Computed values

Al2Zr4SrC3 (#164)
functional: r2SCAN
net moment: 0.00 μB/atom

Sc3S4 (#139)
functional: r2SCAN
net moment: 0.00 μB/atom

Ba7Cl2F12 (#174)
functional: r2SCAN
net moment: 0.00 μB/atom

vanadyl phosphate (#135)
functional: r2SCAN
net moment: 0.00 μB/atom

zinc phosphorus trisulfide (#2)
functional: HSE06
net moment: 0.00 μB/atom

SnPbSe2 (#8)
functional: vdW-DF3-opt2
net moment: 0.00 μB/atom

NiBa4O5 (#87)
functional: r2SCAN
net moment: 0.00 μB/atom

Pb3AgBa3 (#12)
functional: r2SCAN
net moment: 0.00 μB/atom

TaHf4N4H (#87)
functional: PBEsol
net moment: 0.00 μB/atom

In9Ni13 (#164)
functional: r2SCAN
net moment: 0.00 μB/atom

Ga2In2Ti7B8 (#31)
functional: r2SCAN
net moment: 0.00 μB/atom

Zn2CdI5 (#12)
functional: r2SCAN+rVV10
net moment: 0.00 μB/atom

InPd3Fe (#65)
functional: r2SCAN
remark: the magnetic order is undecided
net moment: 0.77 μB/atom

HfTmN2 (#166)
functional: PBEsol
remark: 4f moments left out
net moment: 0.00 μB/atom

scandium digermanide (#70)
functional: r2SCAN
net moment: 0.00 μB/atom

Sr3Cs2Si4Te4O24 (#148)
functional: r2SCAN+rVV10
net moment: 0.00 μB/atom

ZnDyAsO (#166)
functional: HSE06
remark: 4f moments left out
net moment: 0.00 μB/atom

WNb12C13 (#148)
functional: r2SCAN
net moment: 0.00 μB/atom

AcAlN2 (P21/c)
functional: r2SCAN
net moment: 0.00 μB/atom

Bi3Mg3Ba2 (#193)
functional: PBEsol
net moment: 0.00 μB/atom

Zr2O(AsO4)2 (Cmce)
functional: r2SCAN0
net moment: 0.00 μB/atom

Sc4MnY7N12 (#8)
functional: r2SCANh
net moment: 0.00 μB/atom

AgAlS2 (P-4m2)
functional: r2SCAN+rVV10
net moment: 0.00 μB/atom

strontium carbonate (#160)
functional: r2SCAN+rVV10
net moment: 0.00 μB/atom